Task: estimate the HSE06 result for an iridium atom occupying a gallium lattice site in wurtzite GaN [No. 186] (charge -1, spin 3/2, about C3v symmetry, nucleus: N with 3 Ga at 1.90 Å and 1 Ir at 2.11 Å, 2.11 Å from the atom with the most spin).
Answer: smallest-magnitude principal value of the ¹⁴N hyperfine tensor 3.70 MHz, ¹⁴N principal hyperfine coupling constant (middle by magnitude) 3.70 MHz, largest-magnitude principal value of the ¹⁴N hyperfine tensor 6.77 MHz and core polarisation term of the ¹⁴N isotropic HFCC -1.76 MHz